First-principles data

| Compound | System | Functional | Remark | Result |
|---|---|---|---|---|
| unsupported 10-cation-layer (101) slab cleaved from ferroelectric o-HfO₂ (Pca21) | polar axis c, bare | r2SCAN+rVV10 | this method missed its lab check; it may have no barrier to the lower form; only metastable | interlayer relaxation between cation layers 1 and 2 relative to the bulk (numbered from the positive polar surface) 0.0 %; interlayer relaxation between cation layers 2 and 3 relative to the bulk (numbered from the positive polar surface) -4.3 %; interlayer relaxation between cation layers 3 and 4 relative to the bulk (numbered from the positive polar surface) -3.5 %; interlayer relaxation between cation layers 4 and 5 relative to the bulk (numbered from the positive polar surface) 3.9 %; interlayer relaxation between cation layers 5 and 6 relative to the bulk (numbered from the positive polar surface) 0.5 %; interlayer relaxation between cation layers 6 and 7 relative to the bulk (numbered from the positive polar surface) 0.3 % |
| heavily doped InP (F-43m) with 3.7% substitution of P by Te ([Te] = 7.3×10²⁰ cm⁻³) | periodic array of neutral dopants, at the undoped r2SCAN+rVV10 lattice, no spin-orbit coupling | LAK on r2SCAN geometries | the same calculation in HSE06 missed its lab check | computed ΔEg (undoped host, same electron density, jellium background) -0.006 eV |